Calculated properties

## β-silicon triboride
r2SCAN results
calculated density: 2.47 g/cm3
decomposition energy (negative if stable): -43 meV/atom
cohesive energy E_c: 5.85 eV/atom
experiment: density 2.52 g/cm³ (orthorhombic)

## tetragonal HfCuSi2 [P4/nmm, no. 129]
r2SCAN results
calculated density: 8.22 g/cm3
decomposition energy (negative if stable): 8 meV/atom
cohesive energy E_c: 5.37 eV/atom
electronic DOS g(E_F): 0.34 per eV per atom

## Ta2NiBe16 [R3m]
r2SCAN results
calculated density: 5.58 g/cm3
decomposition energy (negative if stable): -23 meV/atom
cohesive energy E_c: 4.54 eV/atom
electronic DOS g(E_F): 0.19 per eV per atom

## tetragonal LaTc2Ge2 [I4/mmm, no. 139]
r2SCAN results
calculated density: 8.22 g/cm3
decomposition energy (negative if stable): 90 meV/atom
cohesive energy E_c: 5.32 eV/atom
electronic DOS g(E_F): 0.58 per eV per atom

## tetragonal tantalum arsenide (TaAs) [I41md, no. 109]
r2SCAN results
calculated density: 12.25 g/cm3
decomposition energy (negative if stable): -54 meV/atom
cohesive energy E_c: 6.05 eV/atom
electronic DOS g(E_F): 0.05 per eV per atom

## orthorhombic La3CuGe3 [Imm2, no. 44]
r2SCAN results
calculated density: 6.61 g/cm3
decomposition energy (negative if stable): 48 meV/atom
cohesive energy E_c: 4.73 eV/atom
electronic DOS g(E_F): 0.46 per eV per atom

## monoclinic Rh3Ir2 [P21/m, no. 11]
r2SCAN results
calculated density: 16.56 g/cm3
decomposition energy (negative if stable): 3 meV/atom
cohesive energy E_c: 6.14 eV/atom
electronic DOS g(E_F): 1.10 per eV per atom

## tetragonal Ti3Ni2Zn3 [P4/mmm, no. 123]
r2SCAN results
calculated density: 6.73 g/cm3
decomposition energy (negative if stable): 102 meV/atom
cohesive energy E_c: 3.73 eV/atom
electronic DOS g(E_F): 0.62 per eV per atom

## La2ZnNiO6 [R-3]
r2SCAN+U results
calculated density: 7.19 g/cm3
decomposition energy (negative if stable): 2 meV/atom

## cubic Ti6InSb [Pm-3, no. 200]
PBEsol results
calculated density: 6.30 g/cm3
decomposition energy (negative if stable): 4 meV/atom
electronic DOS g(E_F): 1.60 per eV per atom

## orthorhombic silver metasilicate (Ag2SiO3) [P212121, no. 19]
r2SCAN results
calculated density: 6.01 g/cm3
decomposition energy (negative if stable): 13 meV/atom
cohesive energy E_c: 4.73 eV/atom
experiment: density 6070 kg/m³ (orthorhombic)

## trigonal Mn4FeGe3 [P-31m, no. 162]
r2SCAN results
calculated density: 7.39 g/cm3
decomposition energy (negative if stable): -6 meV/atom
cohesive energy E_c: 3.83 eV/atom
electronic DOS g(E_F): 0.38 per eV per atom

## TiTaC2 [I41/amd]
r2SCAN results
calculated density: 9.86 g/cm3
decomposition energy (negative if stable): -3 meV/atom
cohesive energy E_c: 7.87 eV/atom
electronic DOS g(E_F): 0.27 per eV per atom

## orthorhombic BaMg5Zn2 [Immm, no. 71]
r2SCAN results
calculated density: 3.25 g/cm3
decomposition energy (negative if stable): 4 meV/atom
cohesive energy E_c: 1.82 eV/atom
electronic DOS g(E_F): 0.48 per eV per atom

## orthorhombic Ta3SiN [Cmcm, no. 63]
r2SCAN results
calculated density: 14.01 g/cm3
decomposition energy (negative if stable): 84 meV/atom
cohesive energy E_c: 7.46 eV/atom
electronic DOS g(E_F): 0.33 per eV per atom

## hexagonal dihafnium sulfide (Hf2S) [P63/mmc, no. 194]
r2SCAN results
calculated density: 11.11 g/cm3
decomposition energy (negative if stable): -44 meV/atom
cohesive energy E_c: 6.40 eV/atom
electronic DOS g(E_F): 0.37 per eV per atom
experiment: density 11 g/cm³ (x-ray)